amorphous mixed oxide of indium, gallium and zinc in the atomic proportions 3:1:2, In atom (bonded to 6 O; 2.79 Å from the defect) at an O vacancy holding one H (charge -1; as H on metal; the missing O was bonded to 3 In and 1 Zn; nearest metals In at 1.7 Å, In at 2.1 Å, In at 2.5 Å, In at 2.7 Å and Zn at 3.7 Å) by r2SCAN (remark: not checked against measurements; a learned potential made the glass; it may ionize in a larger cell; metals trap two of the electrons, and in HSE06 such forms are almost never as stable as charge +1; without the cell's charged background, about 0.2 eV higher per unit of positive charge; with the core hole its sign may differ) => initial-state In 1s binding energy relative to the average for indium in the defect-free film -0.12 eV, initial-state contribution to the In 1s binding energy shift, referenced to the same atom with no defect present 0.43 eV
amorphous In-Ga-Zn oxide (In:Ga:Zn = 2:3:1), In atom (bonded to 6 O; 3.18 Å from the defect) at interstitial H (charge +1; as a hydroxyl; nearest metals Ga at 2.4 Å, Ga at 2.5 Å, Ga at 2.8 Å, Ga at 2.8 Å and In at 3.2 Å) by r2SCAN (remark: not checked against measurements; a learned potential made the glass; without the cell's charged background, about 0.2 eV higher per unit of positive charge; with the core hole its sign may differ) => initial-state In 1s binding energy relative to the average for indium in the defect-free film -0.05 eV, initial-state contribution to the In 1s binding energy shift, referenced to the same atom with no defect present 0.27 eV